Calculations on Fe2Co5Ni5 (C2/m) with BEEF-vdW yield an electronic DOS in a window of about ±0.4 eV centered on the Fermi energy of 1.006 states/eV per atom, a spin polarisation of the electronic states near the Fermi level of -65.02 % and a max. atomic spin moment m_s of 2.653 μ_B.
With TM, we obtain for Sr3TiFe2O9 (P4/mmm) an electronic DOS in a window of about ±0.4 eV centered on the Fermi energy of 0.197 states/eV per atom, a spin polarisation of the electronic states near the Fermi level of -23.34 % and a max. atomic spin moment m_s of 2.925 μ_B.
With r²SCAN, we obtain for Zr2Ti3Ge4 (P2_1/c) ((001)-plane biaxial strain: +0.8%) an electronic DOS in a window of about ±0.4 eV centered on the Fermi energy of 0.588 states/eV per atom, an E_strain of 1.939 meV per atom and an average in-plane normal stress (+ tensile, − compressive) of 2.386 GPa.
Calculations on MnIr3 (I4/mmm) (120° spin spiral) with r²SCAN yield an electronic DOS in a window of about ±0.4 eV centered on the Fermi energy of 0.795 states/eV per atom and a max. atomic spin moment m_s of 3.515 μ_B.
With HSE, we obtain for violet tungsten oxide (W18O49) (P2/m) an electronic DOS in a window of about ±0.4 eV centered on the Fermi energy of 0.160 states/eV per atom.
With GGA-PBEsol, we obtain for InB6N4As3 (Imm2) an electronic DOS in a window of about ±0.4 eV centered on the Fermi energy of 0.092 states/eV per atom.
With LDA (VWN), we obtain for GaAs5 (Cc) (at 6 GPa) an electronic DOS in a window of about ±0.4 eV centered on the Fermi energy of 0.321 states/eV per atom.
With r²SCAN, we obtain for CuSbAs (P213) (at 1 GPa) an electronic DOS in a window of about ±0.4 eV centered on the Fermi energy of 0.404 states/eV per atom.